Computed values

When an O atom (bonded to 2 Ga and 2 Zn at 1.82 to 2.35 Å) in non-crystalline InGaZnO4 (defect-free quenched configuration #5) is calculated with r²SCAN (remark: such values missed their lab check; a learned potential made the glass; the sign means little, as η is near 1), the quadrupole coupling C_Q of ¹⁷O is -2.91 MHz and the field-gradient asymmetry η is 0.95.